Relaxed structures from a DFT study of the gas-phase ligand exchange Ga(CH3)3 + SiCl(CH3)3 → Ga(CH3)2Cl + Si(CH3)4

They can include metastable forms and fragments. Learned potentials proposed many of the starting structures.

The reactants' complex (6 C, 1 Cl, 1 Ga, 18 H and 1 Si atoms, singlet), relaxed in ωB97X-D3(BJ):
27
pbc="F F F"
Ga 0.108 0.297 -2.095
C 0.631 -1.607 -2.252
H 1.558 -1.855 -1.714
H 0.781 -1.864 -3.315
H -0.171 -2.264 -1.877
C -1.387 0.959 -3.207
H -2.191 0.212 -3.299
H -1.821 1.887 -2.802
H -1.029 1.181 -4.227
C 1.347 1.622 -1.296
H 2.008 2.017 -2.088
H 0.802 2.481 -0.875
H 2 1.202 -0.515
C 0.167 1.435 2.342
H 0.78 1.919 1.567
H 0.771 1.355 3.261
H -0.699 2.08 2.553
Si -0.379 -0.252 1.796
C 1.04 -1.355 1.339
H 1.638 -1.577 2.238
H 0.683 -2.306 0.916
H 1.694 -0.876 0.598
C -1.52 -1.052 3.026
H -0.991 -1.222 3.978
H -1.882 -2.023 2.656
H -2.393 -0.413 3.229
Cl -1.545 0.02 0.063
